{"compound": "Mg7SiN6", "space_group": "Ibam", "method": "r²SCAN + spin-orbit coupling", "spin-orbit-induced spin splitting in the valence band [meV]": 0.00, "valence-band linear Rashba/Dresselhaus spin-splitting coefficient [eV Å]": 0.00, "SOC-induced conduction-band spin splitting [meV]": 0.00, "spin-splitting coefficient αCB [eV Å]": 0.00}